At the r²SCAN level, AgPd₃Zr₆Hf₂ (P4/mmm) shows a bare intraband plasma frequency ħω_p of 3.79 eV, a smallest principal Drude plasma energy ħω_p of 2.72 eV, an energy of the lowest plasmon mode of 12.80 eV, a localized surface plasmon resonance quality factor −ε_1/ε_2 at 633 nm of 0.14, a solar energy absorption of an opaque layer of 39 % and a daylight transmission at 10 nm thickness of 18 %.
At the r²SCAN level, Pd₅TaP (P4/mmm) shows a bare intraband plasma frequency ħω_p of 2.81 eV, a smallest principal Drude plasma energy ħω_p of 2.74 eV, an energy of the lowest plasmon mode of 21.37 eV, a solar energy absorption of an opaque layer of 44 %, a daylight transmission at 10 nm thickness of 19 % and a bandwidth of hyperbolic dispersion of 0.00 eV.
According to r²SCAN, BiAu₂Pd₉ (P4/mmm) has a bare intraband plasma frequency ħω_p of 3.08 eV, a smallest principal Drude plasma energy ħω_p of 3.00 eV, a localized surface plasmon resonance quality factor −ε_1/ε_2 at 633 nm of 0.54, a solar energy absorption of an opaque layer of 32 %, a daylight transmission at 10 nm thickness of 24 % and a bandwidth of hyperbolic dispersion of 0.00 eV.
At the r²SCAN level, Sc₈P₃S₄ (C2/m) shows a bare intraband plasma frequency ħω_p of 3.02 eV, a smallest principal Drude plasma energy ħω_p of 2.87 eV, an energy of the lowest plasmon mode of 18.47 eV, a solar energy absorption of an opaque layer of 51 %, a daylight transmission at 10 nm thickness of 56 % and a bandwidth of hyperbolic dispersion of 0.00 eV.
According to r²SCAN, ScPtZn3 (Pm-3m) has a bare intraband plasma frequency ħω_p of 3.17 eV, an energy of the lowest plasmon mode of 14.06 eV, a localized surface plasmon resonance quality factor −ε_1/ε_2 at 633 nm of 0.35, a solar energy absorption of an opaque layer of 41 %, a daylight transmission at 10 nm thickness of 34 % and an average interband ε₂ between 800 and 2500 nm of 42.
At the r²SCAN level, InZn₄Ag₄ (I4/mmm) shows a bare intraband plasma frequency ħω_p of 8.57 eV, a smallest principal Drude plasma energy ħω_p of 8.29 eV, an energy of the lowest plasmon mode of 9.87 eV, a localized surface plasmon resonance quality factor −ε_1/ε_2 at 633 nm of 1.5, a solar energy absorption of an opaque layer of 18 % and a daylight transmission at 10 nm thickness of 23 %.
At the r²SCAN level, AlCo₂Gd₂ (Immm) shows a bare intraband plasma frequency ħω_p of 3.54 eV, a smallest principal Drude plasma energy ħω_p of 2.69 eV, an energy of the lowest plasmon mode of 13.92 eV, a localized surface plasmon resonance quality factor −ε_1/ε_2 at 633 nm of 0.05, a solar energy absorption of an opaque layer of 42 % and a daylight transmission at 10 nm thickness of 24 %.
At the r²SCAN level, Mg₂Sc₄Y (Cmmm) shows a bare intraband plasma frequency ħω_p of 2.19 eV, a smallest principal Drude plasma energy ħω_p of 1.40 eV, an energy of the lowest plasmon mode of 12.27 eV, a localized surface plasmon resonance quality factor −ε_1/ε_2 at 633 nm of 0.41, a solar energy absorption of an opaque layer of 41 % and a daylight transmission at 10 nm thickness of 37 %.
At the r²SCAN level, AuNi₄Er (F4̄3m) shows a bare intraband plasma frequency ħω_p of 3.28 eV, a localized surface plasmon resonance quality factor −ε_1/ε_2 at 633 nm of 0.42, a solar energy absorption of an opaque layer of 36 %, a daylight transmission at 10 nm thickness of 22 % and an average interband ε₂ between 800 and 2500 nm of 48.
At the r²SCAN level, ZnNiTiMg (F4̄3m) shows a bare intraband plasma frequency ħω_p of 3.29 eV, an energy of the lowest plasmon mode of 14.09 eV, a solar energy absorption of an opaque layer of 43 %, a daylight transmission at 10 nm thickness of 23 % and an average interband ε₂ between 800 and 2500 nm of 45.
According to r²SCAN, La2SnO2 (I4/mmm) has a bare intraband plasma frequency ħω_p of 4.04 eV, a smallest principal Drude plasma energy ħω_p of 0.55 eV, an energy of the lowest plasmon mode of 2.00 eV, a width of the transparency window above the plasmon of 0.66 eV, a solar energy absorption of an opaque layer of 51 % and a daylight transmission at 10 nm thickness of 90 %.
At the r²SCAN level, Pd2ZrAl (R-3m) shows a bare intraband plasma frequency ħω_p of 5.18 eV, an energy of the lowest plasmon mode of 13.49 eV, a solar energy absorption of an opaque layer of 46 %, a daylight transmission at 10 nm thickness of 38 %, a bandwidth of hyperbolic dispersion of 0.00 eV and an average interband ε₂ between 800 and 2500 nm of 26.
At the r²SCAN level, BaYPdS3 (Cmcm) shows a bare intraband plasma frequency ħω_p of 1.88 eV, a smallest principal Drude plasma energy ħω_p of 1.16 eV, an energy of the lowest plasmon mode of 1.30 eV, a width of the transparency window above the plasmon of 0.06 eV, a solar energy absorption of an opaque layer of 75 % and a daylight transmission at 10 nm thickness of 79 %.
According to r²SCAN, Sn₂Ni₃Zr₂ (R3m) has a bare intraband plasma frequency ħω_p of 2.21 eV, an energy of the lowest plasmon mode of 15.38 eV, a solar energy absorption of an opaque layer of 52 %, a daylight transmission at 10 nm thickness of 24 %, a bandwidth of hyperbolic dispersion of 0.00 eV and an average interband ε₂ between 800 and 2500 nm of 23.
According to r²SCAN, GaCuRh₂Y₄ (P4/mmm) has a bare intraband plasma frequency ħω_p of 4.87 eV, a smallest principal Drude plasma energy ħω_p of 4.74 eV, an energy of the lowest plasmon mode of 12.18 eV, a localized surface plasmon resonance quality factor −ε_1/ε_2 at 633 nm of 0.16, a solar energy absorption of an opaque layer of 42 % and a daylight transmission at 10 nm thickness of 46 %.
According to r²SCAN, InPdMg₂ (P6₃/mmc) has a bare intraband plasma frequency ħω_p of 6.24 eV, a smallest principal Drude plasma energy ħω_p of 4.84 eV, an energy of the lowest plasmon mode of 12.58 eV, a localized surface plasmon resonance quality factor −ε_1/ε_2 at 633 nm of 0.35, a solar energy absorption of an opaque layer of 34 % and a daylight transmission at 10 nm thickness of 25 %.